Simulation summary

At the CCSD(T)//ωB97X-D3(BJ) level, the gas-phase ion-pair formation e⁻ + B(CH2Ph)Cl2 → BCl2⁻ + CH2Ph⁺ + e⁻ (remark: not checked against measurements) shows a 0 K thermochemical threshold energy of 9.75 eV.